Crystal & Case & Theory & Remark & Result \\
\hline
aqueous conversion of [In(H3SiO4)(OH)(H2O)4]⁺ (octahedral, singlet, ligand bound by 1 O, protonated at O ×3) to [In(H3SiO4)(OH)(H2O)5]⁺ (pentagonal bipyramidal, singlet, ligand bound by 1 O, protonated at O ×3) & balanced by liquid water; ligand, in any protonation state: silicate & r²SCAN-D4/SMD//B3LYP-D4 with no outer waters & not checked against measurements & standard Gibbs energy difference (products − reactants) at 25 °C 13.9 kJ/mol \\
the gas-phase reaction Si(CH3)3(OCH(CH2N(CH3)2)(CH3)) → CH3CHCHN(CH3)CH3 + Si(CH3)3(OH) & - & r²SCAN-D4//PBE0-D3(BJ) & the same calculation in ωB97M-V missed its lab check on main-group barriers & activation enthalpy at 298 K (one step) 237.5 kJ/mol \\